Calculated properties

Sm2Ta2O7Cl2 in C2/m | GW (G0W0 from r2SCAN) (remark: 4f levels left out) | calculated direct band gap: 5.40 eV | renormalisation factor Z at the valence-band maximum: 0.76 | Z factor at the conduction band edge: 0.81 | calculated electronic band gap Eg with SOC included: 5.09 eV | calculated smallest same-k valence-to-conduction gap with SOC: 5.32 eV
Sr₂ZnRhO₆ in No. 87 | HSE06 | calculated direct band gap: 1.27 eV
β-Ca₃Al₂N₄ | HSE06 | calculated direct band gap: 3.75 eV | calculated electronic band gap Eg with SOC included: 3.75 eV
SrRhAtO₆ in No. 149 | HSE06 | calculated direct band gap: 1.66 eV | calculated electronic band gap Eg with SOC included: 1.47 eV | calculated smallest same-k valence-to-conduction gap with SOC: 1.59 eV